Calculated properties

Within DD-r2SCAN, the Ca(La)–H(i) complex in rhombohedral LaAlO3 (R-3c) (in its lowest form at each charge) (remark: rough, as the host's stress is far from linear; the pair may not be bound; not checked against measurements) is found to have a shift per unit pressure of the (0/-2) defect level measured from the valence band edge, ET − EV of 12 meV/GPa and a shift per unit pressure of the (0/-2) trap depth measured from the conduction band edge, EC − ET of -21 meV/GPa.